Formula & Space group & Case & Method & Remark & Result \\
\hline
W-Pt-Zn compound WPt$_{5}$Zn$_{4}$ & No. 123 & (101) face, 8.3 Å slab & DFT-HSE06 & - & work function 4.92 eV \\
Y-Au-Sn compound Y$_{2}$Au$_{2}$Sn & No. 136 & - & HSE03 & - & electronic DOS in a window of about ±0.4 eV centered on the Fermi energy 0.386 states/eV per atom \\
Mg-Hf-Zn compound MgHfZn$_{2}$ & No. 123 & - & DFT-HSE06 & - & electronic DOS in a window of about ±0.4 eV centered on the Fermi energy 0.278 states/eV per atom \\
YRu4Sn6 & I-42m & (001) surface, 4.9 Å film & DFT-HSE06 & doubtful: it includes the strain energy of another functional's geometry & E$_{surf}$ 1.58 J/m² \\
Ca6IrAg5 & C2/m & Pd substituting for Ag (next to 8 Ca), 1 in 15 & DFT-r2SCAN & - & energy of substitution -0.81 eV \\
Cs$_{2}$MoOCl$_{5}$(100) surface & No. 107 & 7.2 Å slab & HSE12s & - & ionization energy 7.17 eV \\
Sc$_{10}$Ga$_{3}$As$_{3}$ (scandium gallium arsenide) & No. 189 & $\mathrm{Ge_{Ga}}$ defect, 1/6 substitution & DFT-r2SCAN & - & lattice parameter a 7.933 Å; c-axis length 5.888 Å; mean dopant-site bond length (CN = 11) 2.997 Å; relative variation of the volume per atom -0.334 % \\
Ag-Al compound Ag$_{3}$Al$_{4}$ & No. 146 & $\mathrm{Al_{Ag}}$ (q = 0) defect, simulation box of 28 atoms & DFT-r2SCAN & - & electronic DOS in a window of about ±0.4 eV centered on the Fermi energy 0.323 states/eV per atom \\
Ti-Pd compound Ti$_{5}$Pd$_{3}$ & No. 123 & (110) face, 8.2 Å slab & vdW-DF2 & - & electronic DOS in a window of about ±0.2 eV centered on the Fermi energy 1.323 states/eV per atom \\
Fe$_{6}$GaGe (iron gallium germanide) & No. 225 & - & LAK & - & magnetization M 1.94 Bohr magnetons per atom \\
W-Ni-Zn compound WNi$_{3}$Zn$_{2}$ & No. 123 & (101) face, 7.7 Å slab & DFT-r2SCAN & - & E$_{surf}$ 2.39 J/m² \\
K$_{3}$SeO$_{4}$F & No. 140 & $\mathrm{H_{F}}$ defect, 1/4 substitution & PBEsol+D3 & - & energy of substitution 5.17 eV \\
ordered Al$_{2}$Te$_{1.5}$S$_{1.5}$ & No. 8 & - & DFT-r2SCAN & - & volume 28.1 Å³/atom \\
Ca$_{2}$PbBr$_{6}$ (calcium lead bromide) & - & $\mathrm{V_{Ca}}$ (q = 0) defect in a sheet, simulation box of 27 atoms & DFT-r2SCAN & - & ionization energy 7.29 eV \\
Sc$_{6}$Sb$_{2}$P & No. 189 & - & vdW-DF-cx & - & compression modulus 87 GPa \\
Hf2Zr5TaON7 & P1 & far pair & r²SCAN+SOC & - & electronic DOS in a window of about ±0.4 eV centered on the Fermi energy 0.304 states/eV per atom \\
Fe$_{8}$N (iron nitride) & - & slab model of the (101) surface, roughly 8 Å in thickness, outermost Fe sites occupied by Co & DFT-PBEsol & - & magnetization M 1.98 Bohr magnetons per atom \\
V-Ru compound VRu$_{3}$ & No. 221 & (111) face, 6.5 Å slab & DFT-HSE06 & - & work function 4.81 eV \\
Zr-Ir-Sn compound ZrIr$_{4}$Sn$_{6}$ & No. 121 & (001) face, 9.6 Å slab & DFT-r2SCAN & - & E$_{surf}$ 1.06 J/m² \\
Co3Ag & Pmmn & - & DFT-PBEsol & - & volume 12.1 Å³/atom \\
Cu$_{2}$GeSSe$_{2}$(100) surface & No. 36 & 5.8 Å slab & DFT-HSE06 & - & electron affinity (EA) 3.98 eV \\
TiPdSi (titanium palladium silicide) & No. 62 & $\mathrm{Ge_{Si}}$ defect, 1/8 substitution & mBEEF & doubtful: it includes the strain energy of another functional's geometry & energy of substitution 0.21 eV \\
ordered In$_{0.25}$Ga$_{0.75}$Sb & No. 6 & $\mathrm{Sn_{Ga}}$ defect (site 2 of 3), 1/12 substitution & DFT-r2SCAN & doubtful & energy of substitution 0.80 eV \\
Ca-Au-Sn compound Ca$_{5}$Au$_{2}$Sn & No. 69 & $\mathrm{Zn_{Au}}$ defect, 1/8 substitution & DFT-PBEsol & - & electronic DOS in a window of about ±0.4 eV centered on the Fermi energy 0.686 states/eV per atom \\